| compound | symmetry | functional | result |
|---|---|---|---|
| Cu3AuN | Pm-3m | PBEsol | electron-phonon resistivity at 300 K 12 uOhm cm |
| Pt2CuZn | Pmmm | PBEsol | calculated electronic band gap 0.0 eV |